DFT results

Br_S in wurtzite ZnS [No. 186] (doped with 25% bromine and biaxially strained by -0.5% in the (0001) plane) was studied in r2SCAN meta-GGA, where its calculated largest gap near E_F equals 0.907 eV and its calculated E_gap (HOMO-LUMO) equals 0.000 eV. In experiments on undoped ZnS (2H, P63mc), the band gap is 3.91 eV (2 K, gap at Gamma). Within PBE+D3(BJ), Hf3ZrSSe7 [No. 8] is found to have an atomic volume of 24.0 A^3/atom.